DFT (r2SCAN) run on amorphous ternary oxide containing indium and gallium in a mole ratio of 1 to 2, In atom (neighbours O at 2.14, 2.15, 2.20 and 2.22 Å; H at 2.42 Å; nearest metal Ga at 3.02 Å; 2.26 Å from the defect) with the most spin in its sphere at an O vacancy holding one H (charge 0; as H on metal; the missing O was bonded to 1 In and 3 Ga; nearest metals Ga at 1.4 Å, Ga at 2.2 Å, In at 2.3 Å, Ga at 2.7 Å and Ga at 3.3 Å) (remark: not checked against measurements; a learned potential made the glass; it may ionize in a larger cell; this method's Ga and In couplings were 30 to 70% too small in two measured radicals; the isotropic part lacks core polarization; this form is never the stable one in HSE06) finished: Fermi contact term for ¹¹⁵In = 5629 MHz, smallest-magnitude principal value of the ¹¹⁵In hyperfine tensor = 5557 MHz, principal ¹¹⁵In hyperfine coupling constant of intermediate magnitude = 5561 MHz, principal hyperfine parameter A_ii of ¹¹⁵In (largest in magnitude) = 5769 MHz
LAK on r2SCAN geometries run on amorphous multicomponent oxide with In, Ga and Zn cations in a mole ratio of 3:1:2, In atom (neighbours O at 2.13, 2.14 and 2.32 Å; H at 2.38 Å; nearest metal Zn at 2.97 Å; 2.38 Å from the defect) with the most spin in its sphere at an O vacancy holding one H (charge 0; as H on metal; the missing O was bonded to 2 In and 1 Ga; nearest metals Ga at 1.8 Å, In at 2.4 Å, In at 2.5 Å, Ga at 3.1 Å and Zn at 3.2 Å) (remark: not checked against measurements; a learned potential made the glass; it may ionize in a larger cell; the isotropic part lacks core polarization; this form is never the stable one in HSE06) finished: Fermi contact term for ¹¹⁵In = 7273 MHz, smallest-magnitude principal value of the ¹¹⁵In hyperfine tensor = 7194 MHz, principal ¹¹⁵In hyperfine coupling constant of intermediate magnitude = 7196 MHz, principal hyperfine parameter A_ii of ¹¹⁵In (largest in magnitude) = 7428 MHz